Computed values

At the r2SCAN level, cubic TaMoZn₄ (F4̄3m, #216) shows a bulk modulus of 178 GPa.

According to r2SCAN, orthorhombic ScZrIr₂Ga₄ (Amm2, #38) has a bulk modulus of 145 GPa.

At the r2SCAN level, Sc4Pt2Ag (R-3m) shows a bulk modulus of 109 GPa.

According to r2SCAN, CuAuAl2Se4 (I-42m) has a bulk modulus of 70 GPa.

According to r2SCAN, monoclinic Zn₂InAsO₆ (C2/c, #15) has a bulk modulus of 161 GPa.

According to r2SCAN, orthorhombic RuSi (Immm, #71) has a bulk modulus of 245 GPa.

According to r2SCAN, orthorhombic Y₆RuAg₅ (Cmmm, #65) has a bulk modulus of 77 GPa.

At the r²SCAN+rVV10 level, Ga4SnSb2Te (I-42m) shows a bulk modulus of 51 GPa.

According to r2SCAN, tetragonal La₂ZrN₂S₂ (I4/mmm, #139) has a bulk modulus of 118 GPa.

According to r²SCAN+rVV10, trigonal AlGeTe₃ (P3̄1m, #162) has a bulk modulus of 29 GPa.

At the r2SCAN level, rhombohedral GeNb₂O₆ (R3, #146) shows a bulk modulus of 65 GPa.

At the r2SCAN level, orthorhombic YMg₂In₃ (Cmmm, #65) shows a bulk modulus of 55 GPa.